Calculated properties

crystal, system, theory, remark, result
a Ga vacancy near the interface of amorphous HfO2 on amorphous InGa3Zn2O8, 3.0 Å into the amorphous InGa3Zn2O8 from interface 1, HSE06, one site in one model; the glass itself may hold the carrier; includes a wider rearrangement of the stack; this method missed its lab check, "trap energy E_T − E_V for the 0/-3 transition, with respect to the a-InGa3Zn2O8 valence band 2.20 eV"
near-interfacial O_i defect in an a-Al2O3/a-InGa3Zn2O8 stack, "0.9 Å into the amorphous InGa3Zn2O8 from interface 2, bonded to 1 Al + 1 In + 1 O at charge +2, bonded to 1 Ga + 1 In + 1 Zn at charge -2", HISS, one site in one model; includes a wider rearrangement of the stack; the defect moves or rebonds away from this site; not converged with the cell's size; its depth differs with its charge; the same calculation in HSE06 missed its lab check, "trap energy E_T − E_V for the 0/-2 transition, with respect to the a-InGa3Zn2O8 valence band 2.17 eV"